Computed values

monoclinic HfO2 in P21/c, #14, Sr on the Hf site adjacent to S on the O site, charge -1, spin 1/2, on the O site with 3 Hf at a mean 2.08 Å, about C1 symmetry, nucleus: Hf with 6 O at 2.02 to 2.21 Å and 1 S at 2.49 Å, 2.49 Å from the atom with the most spin by r2SCAN on HSE06 geometries (remark: this charge is never the stable one; the isotropic part lacks core polarization) => ¹⁷⁷Hf Fermi contact hyperfine interaction -15.2 MHz, dipolar ¹⁷⁷Hf hyperfine coupling constant T (A∥ = a_iso + 2T) -0.78 MHz
HfZrO4 in Pc, #7, Ga on the Hf site adjacent to Ga on the Hf site, polar orthorhombic phase, Hf and Zr in alternate (001) planes, charge -1, spin 1/2, about C1 symmetry, nucleus: Hf with 7 O at 2.04 to 2.31 Å, 3.6 Å from the atom with the most spin by HSE (remark: this charge is never the stable one; the isotropic part lacks core polarization) => ¹⁷⁷Hf Fermi contact hyperfine interaction -7.31 MHz, dipolar ¹⁷⁷Hf hyperfine coupling constant T (A∥ = a_iso + 2T) 0.59 MHz
HfSiO4 in I41/amd, #141, O vacancy adjacent to La on the Hf site, charge -2, spin 1/2, about Cs symmetry, nucleus: Hf with 7 O at 2.10 to 2.28 Å, with the most spin by r2SCAN on HSE06 geometries (remark: hardly checked against measurements for such a metal; the orbital term is left out, and may be large; the isotropic part lacks core polarization) => ¹⁷⁷Hf Fermi contact hyperfine interaction 168 MHz, dipolar ¹⁷⁷Hf hyperfine coupling constant T (A∥ = a_iso + 2T) 12.0 MHz
β-Si3N4 in P63/m, Hf on Si's site next to Mg on Si's site, charge -1, spin 1/2, about Cs symmetry, nucleus: Hf with 5 N at 1.98 to 2.64 Å, part of the defect, 1.98 Å from the atom with the most spin by HSE (remark: the isotropic part lacks core polarization) => ¹⁷⁷Hf Fermi contact hyperfine interaction -26.8 MHz, dipolar ¹⁷⁷Hf hyperfine coupling constant T (A∥ = a_iso + 2T) 7.58 MHz